At the DFT (PBE) level, Al3Ge in P6_3/mmc, hexagonal shows a density of states N(E) averaged over approximately EF ± 0.2 eV of 0.464 states/eV per atom.

According to DFT (PBE), Fe2Pt3Pd3 in P4mm, tetragonal (on the lattice of Fe2Pt3Ni3) has a density of states N(E) averaged over approximately EF ± 0.2 eV of 0.995 states/eV per atom, a spin polarization near EF of -46.04 % and a highest spin magnetic moment among all atomic sites of 3.067 μ_B.

According to PBE+D3(BJ), Mo2PS2 in R-3m, rhombohedral has a density of states N(E) averaged over approximately EF ± 0.2 eV of 0.642 states/eV per atom.

According to DFT (PBE), TaSi2 in Fm-3m, cubic has a density of states N(E) averaged over approximately EF ± 0.2 eV of 0.756 states/eV per atom and an energy relative to the MoSi2-type phase of 833.5 meV per atom.

At the DFT (PBE) level, Cd3Ta in I4/mmm, tetragonal (at 8 GPa) shows a density of states N(E) averaged over approximately EF ± 0.2 eV of 0.823 states/eV per atom and a Fermi velocity averaged over the Fermi surface of 3.568 10⁵ m/s.

At the DFT-LDA level, Fe3Rh in R-3m, rhombohedral shows a density of states N(E) averaged over approximately EF ± 0.2 eV of 1.089 states/eV per atom, a Fermi velocity averaged over the Fermi surface of 3.405 10⁵ m/s, a spin polarization near EF of -3.89 % and a highest spin magnetic moment among all atomic sites of 2.410 μ_B.

At the AM05 level, MnRu3Pt2Pd2 in Pmmm (on the lattice of MnFe3Pt2Pd2) shows a density of states N(E) averaged over approximately EF ± 0.2 eV of 1.148 states/eV per atom, a spin polarization near EF of 15.67 % and a highest spin magnetic moment among all atomic sites of 1.859 μ_B.

According to DFT (PBEsol), NiSi2 in P-3m1, trigonal has a density of states N(E) averaged over approximately EF ± 0.2 eV of 0.286 states/eV per atom.

According to PW91, β′-AgZn (+2.25% shear strain between [001] and [110]) has a density of states N(E) averaged over approximately EF ± 0.2 eV of 0.243 states/eV per atom and a Fermi velocity averaged over the Fermi surface of 14.20 10⁵ m/s.

At the DFT (PBE) level, Hf2V2Si3Ge in Pm, monoclinic (+1.6% biaxial strain in the (001) plane) shows a density of states N(E) averaged over approximately EF ± 0.2 eV of 0.611 states/eV per atom, a total energy per atom referenced to zero strain of 5.781 meV per atom and a ⟨σ∥⟩ (tension positive) of 3.524 GPa.

According to LAK, LiOsO3 in R-3c, rhombohedral (-0.75% biaxial strain in the (0001) plane) has a density of states N(E) averaged over approximately EF ± 0.2 eV of 0.539 states/eV per atom, a total energy per atom referenced to zero strain of 1.252 meV per atom and a ⟨σ∥⟩ (tension positive) of -2.304 GPa.

At the DFT (PBE) level, a sheet of VMoS4 shows a density of states N(E) averaged over approximately EF ± 0.2 eV of 0.365 states/eV per atom, a spin polarization near EF of 18.15 % and a highest spin magnetic moment among all atomic sites of 0.594 μ_B.